1. A15 V3Pt in Pm-3n, at 4.5 GPa: HSE06 density of states within about 0.2 eV of the Fermi level 0.888 states/eV per atom
2. PbNi$_{9}$Fe$_{2}$ in P4/mmm: mBEEF computed band gap 0.00 eV